DFT results

CsTaP2O8 in C2/m, fluorine substitutional on oxygen (site 2 of 3), 1 in 24
functional: DFT (LDA)
remark: doubtful: a missing or small moment may come from starting with too little spin, or none
total spin moment m_s of the cell: 0.000 μB
largest on-site spin moment: 0.000 μB

intermetallic Hf4IrZn3 in Pmmm, neutral missing hafnium atom (next to 6 Hf, 2 Ir and 6 Zn), 32-atom cell
functional: MS-B86bl
electronic DOS in a window of about ±0.4 eV centered on the Fermi energy: 0.524 states/eV per atom

Chevrel-phase SrMo6Se8
functional: DFT (LDA)
electronic DOS in a window of about ±0.4 eV centered on the Fermi energy: 0.401 states/eV per atom

Zn3STeSe in Cc
functional: Stillinger-Weber (force field)
incompressibility: 81 GPa

intermetallic Pt8Ag in P-31m, (0001) face, 20.4 Å film
functional: DFT (LDA)
work function φ: 6.03 eV

Pb3S2Te in C2/c, (010) surface, 13.0 Å film
functional: DFT (LDA)
electron affinity χ: 4.11 eV

NbFeNi2 in I4/mmm, (100) surface, 7.2 Å film
functional: DFT-r2SCAN
magnetization M: 0.51 μB/atom

intermetallic TiMnIrSn in F-43m, neutral antisite iridium on the manganese sublattice, 32-atom cell
functional: DD-r2SCANH
calculated electronic gap between occupied and empty levels: 0.067 eV
largest on-site spin moment: 2.981 μB